Formula & Case & Method & Remark & Energy to desorb the etch product [eV] \\
\hline
bare (0001) surface of α-Al2O3 & reaction AlCl3(DME)* + 3 H* (on O) → Al vacancy holding 3 H + AlCl3(DME)(g) (DME = 1,2-dimethoxyethane) at a top Al atom (originally bonded to 3 O), surface unit cell of 1.37 nm² & rev-vdW-DF2//r2SCAN+rVV10 & not checked against measurements; a state may be metastable & 3.23 \\
β-ZrF4(100) with one extra ZrF4 unit & reaction Zr(CO)* + 4 F* → ZrF4(CO)(g) at the added Zr atom (originally bonded to 6 F), surface unit cell of 1.54 nm² & HSE06-D3(BJ)//r2SCAN+rVV10 & not checked against measurements & 1.82 \\
α-AlF3 (01-12) surface with one additional AlF3 unit on it & reaction Al(CF3COO)* + 2 F* → AlF2(CF3COO)(g) at the added Al atom (originally bonded to 5 F), surface unit cell of 1.92 nm² & rev-vdW-DF2//r2SCAN+rVV10 & not checked against measurements; a state may be metastable & 2.84 \\
GaF3(01-12) at its fivefold site & reaction Ga(SCH3)* + 2 F* → Ga vacancy + GaF2(SCH3)(g) at a top Ga atom (originally bonded to 5 F), 2.01 nm² cell & r2SCAN+rVV10 & not checked against measurements & 4.72 \\